(101) face of alpha-cristobalite SiO2 carrying 4.9 hydroxyls per square nanometre as single silanols, Sb atom (in Br2Sb; bonded to 2 Br, and to O of the surface) of the adsorbed product of the step O-H* + SbBr3 → O-SbBr2* + HBr, adsorbed at an areal density of 0.61/nm² by HSE06 ΔSCF on r2SCAN+rVV10 geometries (remark: its lab check passed, but had no case like this; its calibration, in a metal, may not carry over; the product may have lower forms; less sure, as electrons probably drifted into a level that the hole pulls down) → Sb 3d5/2 binding energy (referenced to the vacuum level of the adsorbate-free surface, calibrated to one measured line) 536.64 eV